GGA-PBEsol run on perovskite-type SrTiO3/CaTiO3 superlattice with (110) interfaces, alternating 2 and 2 cation layers, zero stress, P-1, pseudocubic a ≤ b, monodomain at 0 K, clamped (remark: the same calculation in r2SCAN+rVV10 missed its lab check; a very soft mode makes the permittivity uncertain normal to the layers; functionals disagree over twofold along one direction; omits the quantum motion that keeps real SrTiO3 non-polar) finished: Tr(ε_static)/3 = 1060, cross-plane static dielectric constant κ = 1870, static k-value in the a direction = 960, ε_b(0) = 2010, static dielectric tensor component ε_cc = 192